DFT results

compound, symmetry, system, functional, result
Te2O3F2 (01-1), P-1, "O termination above TeF, from the bulk band edges", HSE06, ionisation energy 7.57 eV
VYOSe2 (100), C2/m, Se termination above Se and 2 V, r2SCAN, workfunction 5.25 eV